Calculated properties

Crystal  Case  Theory  Remark  Through-thickness large-signal dielectric constant κ for a ±1 MV/cm field swing  out-of-plane ΔP at 1 MV/cm (stiffer polarity) [μC/cm²]  Stored energy density U (E = 1 MV/cm, out of plane, stiffer polarity) [J/cm³]
rutile TiO$_{2}$ supercell (8 formula units) containing 1 oxygen vacancy and 1 Mg substituting for Ti  lowest-energy configuration found, (001) film under +2% biaxial strain, space group P1, ideal rutile axes with a ≤ b, single domain, constant strain, 0 K  PBEsol  the same calculation in r2SCAN+rVV10 missed its lab check; functionals disagree on whether it's polar; the cell is polar, so this may be a frozen ferroelectric's response; undoped rutile TiO2 comes out much too soft  144  10.39  4.60